Q: What does r2SCAN+rVV10 give for AlSr3Li (No. 63)?
A: The D_calc is 2.65 g cm⁻³, the E_hull (compound itself excluded from the hull) is 35 meV/atom, the atomization energy per atom is 2.31 eV atom⁻¹ and the Fermi-level density of states is 0.79 per eV per atom.